Calculated properties

According to r²SCAN+rVV10, YSeS in P2_1/c, No. 14 has an atomic volume of 21.3 A^3/atom.

At the r²SCAN level, Ca2TiO4 in Pbca, No. 61 shows a high-frequency dielectric constant of 4.56, a lowest optical phonon frequency at Γ of 93 cm⁻¹, a maximum phonon frequency ω_max at Γ (with NAC) of 814 cm⁻¹, a wavenumber of the lowest infrared-active vibration of 113 cm⁻¹ and a birefringence in the static limit of 5.39.